Within r²SCAN, MgHgSe2 in I-42d (+2% uniaxial strain along [001], other dimensions held) is found to have a lowest ω_opt(Γ) (< 0 if imaginary) of 29.23 cm-1.

Within r²SCAN, AgGaBr4 in C2, monoclinic is found to have a lattice parameter along the a axis of 8.609 Å, a cell length b of 10.79 Å, a unit-cell edge length c of 6.088 Å, a ρ_calc of 4.130 g/cm^3, a mean nearest-neighbour (NN) spacing of 2.407 Å and an avg. distance from Ag to its 4 NNs of 2.709 Å.

Ag2CuAsTe4 in I-4 (-1% biaxial strain in the (110) plane) was studied in GGA-PBEsol (remark: without LO-TO splitting), where its ω_max(Γ) equals 194 cm-1.

LaCuPdIn in R3m, rhombohedral was studied in r²SCAN, where its average volume per atom equals 21.9 Å³ per atom.

Mn3Co4Ge in I4/mmm, tetragonal was studied in GGA-PBEsol, where its heat of formation equals -0.12 eV/atom.

Within r²SCAN, AgPd3Al3 in Imm2, orthorhombic is found to have a DOS within ~0.4 eV of E_F of 0.334 states/eV per atom, a largest normal-mode wavenumber at the simulation cell's Brillouin-zone center of 326.8 cm-1 and a formation energy referenced to the Immm phases of Ag4Al3 and Pd4Al3 of -48.89 meV/atom.

Within HSE, Ta3N in P-6m2, hexagonal is found to have a lowest ω_opt(Γ) (< 0 if imaginary) of -75.21 cm-1.

Within TASK, Sr3In4O9 in R3, rhombohedral is found to have a m_e* of 0.35 m_e.

CaCdGa3 in I-4m2, tetragonal was studied in MS2, where its heat of formation equals -0.35 eV/atom.

Within MACE-MPA-0 (machine-learned potential), Rb2SiSe3 in P-1, triclinic (remark: doubtful) is found to have a Voigt–Reuss–Hill shear modulus of 5.15 GPa, an isotropic Young's modulus in the Voigt–Reuss–Hill (VRH) scheme of 13.79 GPa, a largest normal-mode wavenumber at the simulation cell's Brillouin-zone center of 439.9 cm-1, a Hill-averaged Poisson ratio of 0.338, a polycrystalline longitudinal sound velocity of 2.462 km s⁻¹ and a v_t (polycrystal) of 1.217 km s⁻¹.

Within r²SCAN, ZrAg5 in P4/mmm, tetragonal is found to have a DOS within ~0.4 eV of E_F of 0.494 states/eV per atom.

CrCdInF6 in P312, trigonal was studied in HSE, where its θ_D from elastic constants equals 198.8 K.

NaYRuH6 in F-43m was studied in HSE, where its m_e* equals 0.67 m_e.

Na3Ag3Sb2 in R-3m, rhombohedral was studied in HSE, where its computed bandgap energy equals 0.72 eV.

W2VS3Se3 in Cm, monoclinic was studied in rev-vdW-DF2, where its computed bandgap energy equals 0.00 eV.

Within r2SCAN+SOC, WP2 in Cmc21 is found to have a DOS within ~0.2 eV of E_F of 0.170 states/eV per atom.

Within TASK, K2PtS2 in Cmc21 is found to have a m_e* of 0.91 m_e.

Within HSE, Cs2Cd2SSe2 in C2/m, monoclinic is found to have a computed min. direct gap of 2.328 eV.

MgHgZn2Te4 in P3m1, trigonal was studied in r²SCAN, where its average volume per atom equals 31.5 Å³ per atom.

Within r²SCAN, La3P2O in Immm is found to have a ρ_calc of 5.677 g/cm^3, a mean nearest-neighbour (NN) spacing of 2.826 Å, a lattice parameter along the a axis of 4.058 Å, a cell length b of 5.866 Å, a unit-cell edge length c of 12.16 Å and a mean O-site bond distance (CN = 6) of 2.802 Å.

Within SCAN, Li3ReO4 in I-42m, tetragonal is found to have an average volume per atom of 10.8 Å³ per atom.

ZnPd2Al4 in Cmmm was studied in WC, where its DOS within ~0.2 eV of E_F equals 0.216 states/eV per atom.

CsCdTlCl6 in P312, trigonal (+0.75% biaxial strain in the (0001) plane) was studied in GGA-PBEsol, where its static ε_r equals 7.3.

FeCoSi4 in I422, tetragonal was studied in r2SCAN-L (remark: doubtful: it includes the strain energy of another functional's geometry), where its heat of formation equals -0.10 eV/atom.

Within DFT-LDA, MgCaRh2Ge2 in P4mm, tetragonal is found to have a DOS within ~0.2 eV of E_F of 0.458 states/eV per atom.

AlGaPBi in Cc, monoclinic was studied in GGA-PBEsol, where its hole eff. mass (directional harmonic avg.) equals 0.085 m_e, its Voigt–Reuss–Hill shear modulus equals 33.63 GPa, its isotropic Young's modulus in the Voigt–Reuss–Hill (VRH) scheme equals 85.14 GPa, its largest normal-mode wavenumber at the simulation cell's Brillouin-zone center equals 420.4 cm-1, its formation energy referenced to the I-42d phases of Al2PBi and Ga2PBi equals 3.658 meV/atom and its Hill-averaged Poisson ratio equals 0.266.

Within GGA-PBEsol, SrCdSn2O6 in R3, rhombohedral is found to have a m_e* of 0.22 m_e.

Within PET-OMat-S (machine-learned potential), Na2ThAs2 in P-3m1, trigonal (+2.4% biaxial strain in the (11-20) plane, other dimensions held) is found to have an E_strained − E_unstrained of 8.527 meV/atom and a mean biaxial stress (tension positive) of 1.967 GPa.

Rb3LaCl6 in R-3, rhombohedral was studied in optPBE-vdW, where its lowest ω_opt(Γ) (< 0 if imaginary) equals 41.13 cm-1.

Within LDA+U, SrCoF6 in R-3m, rhombohedral (+2.25% uniaxial strain along [1-100]) is found to have a net magnetic moment μ of 0.62 μB/atom.

InGa2AsP2 in I-4m2, tetragonal was studied in PET-MAD-S 1.6 (machine-learned potential), where its Voigt–Reuss–Hill shear modulus equals 38.86 GPa, its isotropic Young's modulus in the Voigt–Reuss–Hill (VRH) scheme equals 97.75 GPa, its c11 equals 126.0 GPa, its c12 equals 24.51 GPa, its c13 equals 50.17 GPa and its c33 equals 103.7 GPa.

In5Ga2AsSb6 in R3m, rhombohedral was studied in PET-OMAD-S (machine-learned potential), where its Voigt–Reuss–Hill shear modulus equals 21.78 GPa, its isotropic Young's modulus in the Voigt–Reuss–Hill (VRH) scheme equals 56.27 GPa, its c11 equals 77.47 GPa, its c12 equals 28.64 GPa, its c13 equals 27.52 GPa and its c33 equals 82.97 GPa.